DFT results

1. hexagonal Sm(OH)3: derived from HSE06+D3, and from the Bethe-Salpeter equation (on r²SCAN's bands, from G0W0's gap), with any spin-orbit correction E_opt (lowest bright exciton, with any SOC correction) 6.01 eV
2. Y3InO6 in R-3: derived from HSE06, and from the Bethe-Salpeter equation (on r²SCAN's bands, from G0W0's gap), with any spin-orbit correction E_opt (lowest bright exciton, with any SOC correction) 5.57 eV
3. NdBr2Cl in Pm: derived from HSE06, and from the Bethe-Salpeter equation (on r²SCAN's bands, from G0W0's gap), with any spin-orbit correction E_opt (lowest bright exciton, with any SOC correction) 5.42 eV
4. Hf3SiO8 in I-42m, gap: G0W0: derived from HSE06, and from the Bethe-Salpeter equation (on r²SCAN's bands, from G0W0's gap), with any spin-orbit correction E_opt (lowest bright exciton, with any SOC correction) 6.61 eV